Compound; Symmetry; System; Functional; Computed band-gap energy [eV]
Sn2TiSe4Te2; C2/m; at 3 GPa; HISS; 0.0